short-circuited Ta(111)/wurtzite Al₀.₈₆Sc₀.₁₄N(0001)/Ta(111) capacitor, 8-cation-plane alloy film, zigzag-chain minority-cation order, Ta (bcc) strained to match, abrupt contacts, single-domain state; HSE06 band edges on the r²SCAN+rVV10 line-up (remark: this method missed its lab check; an electrode reconstructed); electron barrier (interface that the polarization points away from) 1.97 eV; electron barrier (interface that the polarization points toward) 1.91 eV; hole barrier (interface that the polarization points away from) 2.73 eV; hole barrier (interface that the polarization points toward) 2.79 eV
ferroelectric Pca2_1 Hf₀.₅Zr₀.₅O₂(001) film sandwiched between Ti-terminated TiN(111) electrodes under short-circuit conditions, 8 cation planes thick, ordered alloy, rock-salt TiN strained to fit the film, single domain, polarization counted from cubic fluorite, with Ga in place of all the outermost cations and 1/2 O removed for each outermost cation at its top interface, polarized toward the top interface; LDA on r²SCAN+rVV10 geometries (remark: the same calculation in HSE06 missed its lab check; an interface reacted); electron barrier (interface that the polarization points away from) 0.79 eV; electron barrier (interface that the polarization points toward) 1.37 eV; hole barrier (interface that the polarization points away from) 3.20 eV; hole barrier (interface that the polarization points toward) 2.63 eV